DFT results

Compound; Case; Theory; Remark; net GPC (Ir, 300 °C) [atoms/nm²]
thermal ALD of Ir on Ir(111) using sequential pulses of Ir(Me-amd)(CO)2, HI and H2; doses: 10 Pa for 2 s then 100 Pa for 10 s then 100 Pa for 10 s, with 5 s purges, Me-amd: N,N'-dimethylacetamidinate; a mean-field microkinetic model on r2SCAN+rVV10//rev-vdW-DF2 (worse than guessing on published processes); "this model missed its lab check; the model has no sink for the precursor's carbon, so any that stays limits growth; self-limited growth"; 5.9